First-principles data

Task: estimate the RS-DDH result for C₂N₂S in Pbca (+3% biaxial strain parallel to (100), zero out-of-plane strain).
Answer: calculated smallest valence-to-conduction band gap at the same k-point 6.863 eV

Q: What does HSEsol give for Co₄Ga₃Al in R3̄m (P = 3 GPa)?
A: The D(E) averaged from about 0.2 eV below to about 0.2 eV above E_F is 0.241 states/eV per atom.

Q: What does r2SCAN give for YGaSnSi in P4/mmm?
A: The average volume per atom is 21 Å³ per atom.

Q: What does MS-B86bl give for Hf₄CO in I4₁md (remark: doubtful: it includes the strain energy of another functional's geometry)?
A: The heat of formation is -1.2 eV/atom.